Calculations on Na on Zn's site next to Na on Zn's site in wurtzite ZnO (P63mc) (charge -1, spin 1/2, about Cs symmetry, nucleus: Na with 4 O at 2.15 to 2.25 Å, part of the defect, 2.25 Å from the atom with the most spin) with HSE (remark: the isotropic part lacks core polarization) yield an isotropic part of the sodium-23 hyperfine tensor of -3.98 MHz and an anisotropic HFCC b for Na-23 (A<sub>parallel</sub> = a + 2b) of 3.81 MHz.